With r2SCAN+rVV10, we obtain for 6.5 O atoms nm⁻² on initially bare Si0.5Ge0.5(100) with p(2×2) buckled dimers (simulation cell with a 1.23 nm² cross-section parallel to the surface) (remark: a rebuilt layer, which a real surface needn't reach; from a provisional projection; one random arrangement of the alloy) an average ICOHP per intact back bond to Ge or Si prior to modification, for surface Si subsequently coordinated by 1 added O of -5.36 eV and a mean ICOHP of the retained back-bonds between surface Si bound to 1 newly introduced O and its Ge and Si neighbours, following modification of -5.05 eV.